{"compound": "rutile (titanium dioxide)", "system": "Cr dopant on a Ti site (CrTi), charge -1, spin 3/2, about D2h symmetry, nucleus: Ti with 6 O at 1.93 to 2.02 Å, 3.54 Å from the atom with the most spin, mean of 4 alike", "method": "DD-PBE0 on HSE06 geometries", "remark": "not checked against measurements", "quadrupole coupling eQVzz/h of ⁴⁷Ti [MHz]": -15.0}
{"compound": "ferroelectric orthorhombic hafnium oxide", "system": "Sc dopant on a Hf site paired with a Ti dopant on a Hf site (ScHf–TiHf), charge 0, spin 1/2, about C1 symmetry, nucleus: Ti with 7 O at 1.98 to 2.28 Å, part of the defect, 2.03 Å from the atom with the most spin", "method": "r²SCAN on HSE06 geometries", "remark": "not checked against measurements; a lower, rearranged state exists; the electron may be partly the host's own", "quadrupole coupling eQVzz/h of ⁴⁷Ti [MHz]": 23.5}